Simulation summary

## NbCu in P63/mmc
PW91 results
avg. Fermi velocity vF: 2.551 10⁵ m/s

## AuSn2 in Fm-3m, No. 225, lattice parameters set to AuGa2 values
PW91+SOC results
remark: doubtful
avg. Fermi velocity vF: 8.721 10⁵ m/s

## simple cubic tin
PBE+D3(BJ) results
avg. Fermi velocity vF: 13.45 10⁵ m/s

## ω-titanium
DFT-r2SCAN results
avg. Fermi velocity vF: 2.246 10⁵ m/s